{"compound": "Zr2WIn", "space_group": "P4/mmm", "method": "HSE06", "lowest zone-centre optic mode frequency (negative when imaginary) [cm^-1]": 117.1}
{"compound": "In₄Se₅S", "space_group": "Pm, #6", "method": "PET-MAD-S 1.6 (machine-learned potential)", "lowest zone-centre optic mode frequency (negative when imaginary) [cm^-1]": 25.83}